Computed values

DFT-r2SCAN gives CaIr in P63/mmc, No. 194 a magnitude of CQ(Ir) of 410 MHz and a highest Ir NQR frequency of 205 MHz. r²SCAN with HSE06 band edges predicts that the Si(N) defect in sinoite (disilicon dinitride oxide) (in the growth that favours it most) (remark: further charges may be stable) has a defect formation energy at the valence band maximum (q = +3) of 1.14 eV. r²SCAN+rVV10 gives Im-3m Ta(110) on I41md NbAs(001) (remark: the work of separation and contact potential missed their lab checks) a work of separation of 3.74 J m⁻² and a contact potential across the interface of 0.47 eV. r²SCAN with spin–orbit coupling gives MgPdTeO6 in P-31c an electrical conductivity per relaxation time σ/τ of the undoped material at 900 K of 5.7e-05 ×10¹⁸ per Ω m s. r²SCAN with spin–orbit coupling predicts that Ba2ZrTaS6 in P21/c, No. 14 (remark: The undoped crystal's own electrons and holes change the coefficient by 10 μV/K or more up to 10²¹ per cm³ at 300 K, up to 10²¹ at 600 K and up to 10²¹ at 900 K, and the second set's often at heavier doping and lower temperature too. Those values, of which some even have their sign reversed, hang on the overlap, and on giving electrons and holes the same relaxation time. r2SCAN can close a real gap. HSE06 gives these bands no gap) has an undoped Seebeck coefficient at 300 K in the density-of-states scattering model of -3 μV/K, an undoped Seebeck coefficient at 600 K in the density-of-states scattering model of -6 μV/K and an undoped Seebeck coefficient at 900 K in the density-of-states scattering model of -9 μV/K. DFT-r2SCAN predicts that HfAuSi in Cmcm, No. 63 has an EFG Vzz (Hf) of 5.37 ×10²¹ V/m², an EFG Vzz (Au) of -5.82 ×10²¹ V/m² and an asymmetry parameter η of the Au EFG tensor of 0.89. r²SCAN with HSE06 band edges gives the O(N) defect in Hf2N2S in P-3m1, No. 164 (in the growth that favours it most) (remark: further charges may be stable) a defect formation energy at the valence band maximum (q = +1) of -1.47 eV and a defect formation energy at the valence band maximum (q = 0) of 0.28 eV. r²SCAN with spin–orbit coupling gives MnRhPtCu in Pmmm, No. 47 a MAE density of 1.31 MJ/m³ and a magnetocrystalline anisotropy (MCA) of 0.45 meV per magnetic atom. DFT-r2SCAN gives the 193Ir Mössbauer spectrum of Ba2PdIrO6 in I4/m, No. 87 an Ir quadrupole splitting of -2.97 mm/s, an EFG Vzz (Ir) of -19.2 ×10²¹ V/m² and an asymmetry parameter η of the Ir EFG tensor of 0.01. r²SCAN+rVV10 gives Sn5Te7 in P-3m1 a chroma C* of 7. r²SCAN with spin–orbit coupling gives V6MnRu5 in Immm, No. 71 an orbital magnetic moment of manganese with spins along c of 0.014 μB and a μ_orb of Mn (spins ∥ b) of 0.011 μB. r²SCAN+U predicts that MnTeO2 in R-3m, No. 166 has a luminous transmittance of a 10 nm thick film of 48 %. r²SCAN+rVV10 shifted to the HSE06 gap predicts that Ga2ZrI6 in R-3, No. 148 has a direct optical absorption coefficient α at λ = 589 nm of 38 per μm. DFT-r2SCAN predicts that Co2GeO3 in P-1, No. 2 has a Néel temperature of 104 K, a T_ord (mean field) of 186 K, a Weiss temperature θW of -68 K, a magnon bandwidth of 49 meV, a maximum magnon propagation speed of 11 km/s and a slowest magnon speed of 3.2 km/s. r²SCAN with spin–orbit coupling gives CaCo2B2N in I4/mmm a MAE density of 0.13 MJ/m³ and a magnetocrystalline anisotropy (MCA) of 0.025 meV per magnetic atom. r²SCAN with spin–orbit coupling gives LaCo2Ga2B in P4/mmm, No. 123 a MAE density of -0.15 MJ/m³ and a magnetocrystalline anisotropy (MCA) of -0.041 meV per magnetic atom. DFT-r2SCAN gives GdIr2B2 in Fddd, No. 70 a magnitude of CQ(Ir) of 462 MHz and a highest Ir NQR frequency of 232 MHz. r²SCAN with spin–orbit coupling predicts that holes in CdIn4As4Se in R3m, No. 160 (remark: The undoped crystal's own electrons and holes change the coefficient by 10 μV/K or more up to 10¹⁸ per cm³ at 300 K, up to 10¹⁹ at 600 K and up to 10²⁰ at 900 K, and the second set's often at heavier doping and lower temperature too. Those values, of which some even have their sign reversed, hang on the gap, and on giving electrons and holes the same relaxation time. r2SCAN usually makes a gap too narrow. HSE06 gives these bands a gap of 0.35 eV) has a peak relaxation-time-normalized power factor at 300 K with S at least 100 μV K⁻¹ in absolute value of 1.9 ×10¹⁰ W/(m K² s). r²SCAN with spin–orbit coupling predicts that MoFeNi14 in P4/mmm, No. 123 has an orbital magnetic moment of molybdenum with spins along c of 0.002 μB, an orbital magnetic moment of iron with spins along c of 0.054 μB and a local orbital moment on Fe for spin quantisation along the a axis of 0.052 μB. r²SCAN+rVV10 predicts that BiAuTe in P3m1, No. 156 has a magnitude of CQ(Au) of 9.97 MHz and a highest Au NQR frequency of 4.98 MHz. HSE06 with spin–orbit coupling gives Ba2MgAs2 in Cmc21, No. 36 an intrinsic a-axis conductivity per unit relaxation time (σa/τ) at T = 600 K of 9.4e-06 ×10¹⁸ per Ω m s, an undoped electrical conductivity over relaxation time along the b axis at 600 K of 2.3e-06 ×10¹⁸ per Ω m s and a σc/τ (undoped, 600 K) of 3.3e-06 ×10¹⁸ per Ω m s. DFT-r2SCAN predicts that Na3LiP2O7 in C2221 (at 300 K) has a heat-capacity-weighted phonon–phonon linewidth in per cent of frequency of 5.1. DFT-r2SCAN gives the 197Au Mössbauer spectrum of Ca5AuGa2 in I4/mcm an Au quadrupole splitting of -0.88 mm/s, an EFG Vzz (Au) of -8.30 ×10²¹ V/m² and an asymmetry parameter η of the Au EFG tensor of 0.00. DFT-r2SCAN predicts that defect chalcopyrite zinc gallium selenide has a polaronic hole mass of 0.94 m_e. r²SCAN with spin–orbit coupling gives HfCoSi in Pnma, No. 62 a MAE density of 0.10 MJ/m³ and a magnetocrystalline anisotropy (MCA) of 0.027 meV per magnetic atom. DFT-r2SCAN predicts that amorphous Nb25Si17Ti58 (remark: a learned potential made the glass) has an elastic modulus of 105.940 GPa. DFT-r2SCAN predicts that Ba3Lu2IrO9 in P-3m1, No. 164 has an EFG Vzz (Ir) of 1.59 ×10²¹ V/m² and an asymmetry parameter η of the Ir EFG tensor of 0.37. DFT-r2SCAN predicts that Ba6IrCu2 in Pnnm has an EFG Vzz (Ir) of 2.07 ×10²¹ V/m², an asymmetry parameter η of the Ir EFG tensor of 0.61, a magnitude of CQ(Ir) of 40.8 MHz and a highest Ir NQR frequency of 21.6 MHz. r²SCAN with HSE06 band edges gives the Ti(Al) defect in CNAS (Ca3Al3NbSi2O14) (in the growth that favours it most) a formation energy with the Fermi level at midgap of -0.87 eV. r²SCAN+rVV10 shifted to the HSE06 gap predicts that C28H22Cl4O4 in P-1, No. 2 has a direct optical absorption coefficient α at λ = 589 nm of 26 per μm. DFT-r2SCAN gives ScIrIn5 in P4/mmm, No. 123 an EFG Vzz (Ir) of 5.88 ×10²¹ V/m² and an asymmetry parameter η of the Ir EFG tensor of 0.00. HSE06 with spin–orbit coupling gives electrons in Bi3InTe6 in R3m, No. 160 a peak relaxation-time-normalized power factor at 300 K with S at least 100 μV K⁻¹ in absolute value of 1.4 ×10¹⁰ W/(m K² s) and a peak relaxation-time-normalized power factor at 600 K with S at least 100 μV K⁻¹ in absolute value of 12 ×10¹⁰ W/(m K² s).